amorphous Ga-Zn oxide (Ga:Zn = 2:1), Ga atom (neighbours O at 1.81, 1.84, 1.86 and 1.90 Å; nearest metal Zn at 2.83 Å), defect-free, quenched sample 1 / r2SCAN ΔSCF (remark: not checked against measurements; a learned potential made the glass) / Ga 2p core-level binding energy shift relative to the Ga average in the defect-free film: -0.22 eV
orthorhombic Hf0.5Zr0.5O2 between TiN(111) electrodes with 5.6 more O per nm², Hf atom (bonded to 6 O at 2.07 to 2.48 Å and 1 C at 2.12 Å; bonded to the added C; 2.8 Å into the orthorhombic Hf0.5Zr0.5O2 from the electrode's outer plane that the polarization points towards) at C on O's site (1.4 Å outside the electrode's outer plane that the polarization points towards) in a stack / r2SCAN ΔSCF (remark: atoms' shifts narrowly missed their lab check; one small model of the interface; the oxide has a head-to-head domain wall; without the defect, a final state screened by an electron from the metal, up to 1 eV under the poorly screened one; a final state screened by an electron from the metal, up to 1 eV under the poorly screened one; the frozen core made Hf's shifts 21% too large in test molecules) / Hf 4f binding energy shift with respect to the same atom without the defect: -0.79 eV
aluminum (Al) [Fm-3m, #225], open [11-2] step on the (111) surface, unreconstructed, one layer high, from the vicinal (465) surface with terraces 14.2 Å wide / LDA on rescaled PBEsol geometries (remark: the same calculation in r2SCAN+rVV10 missed its lab check) / ledge formation energy per edge repeat unit: 449 meV / ledge energy per unit length: 91.8 meV/Å
reduced-density amorphous InGaZnO₄ (ρ = 4.75 g cm⁻³), O atom (bonded to 2 In and 2 Zn; 3.26 Å from the defect) at interstitial H (charge +1; as a hydroxyl; nearest metals Zn at 2.5 Å, In at 2.6 Å, Zn at 2.6 Å, In at 2.8 Å and In at 3.0 Å) / LAK on r2SCAN geometries (remark: such values missed their lab check; a learned potential made the glass) / ¹⁷O quadrupole coupling C_Q (eQV_zz/h): -1.19 MHz